First-principles data

When a surface Ti atom (bonded to 5 O, and to F of the adsorbate; 0.8 Å below the adsorbate-free surface's top heavy atom; one of 2 alike) beside intact adsorbed hexafluorobutadiene on bare (101) surface of anatase TiO₂ (at a coverage of 0.86/nm²) is calculated with r2SCAN ΔSCF on r2SCAN+rVV10 geometries (remark: its lab check passed, but had no case like this; at best metastable, as a reacted form is lower; less sure for a transition metal in a compound), the Ti 2p3/2 XPS shift due to initial-state effects, measured from the substrate's own peak is -0.31 eV.
When a Ti atom (in Cl3Ti; bonded to 3 Cl, and to N and Ti of the surface) of the adsorbed product of the step TiCl4 → TiCl3* + Cl* on clean TiN(100) (at a coverage of 0.86/nm²) is calculated with r2SCAN ΔSCF on r2SCAN+rVV10 geometries (remark: not checked against measurements; not fully relaxed in its magnetic state; the product may have lower forms; less sure for a transition metal in a compound), the initial-state Ti 2p3/2 binding energy shift (vs. Ti bound to 4 Cl in gaseous TiCl₄, work function of the adsorbate-free surface added) is -3.81 eV.